Computed values

crystal; space group; case; theory; result
Ti₅O₂; No. 15; (001) facet, film 5.4 angstroms in thickness; r2SCAN meta-GGA; work function 3.11 eV
Ba₂Mg₆SiGe₂; No. 38; -; HSE06 hybrid DFT; calculated band gap 0.00 eV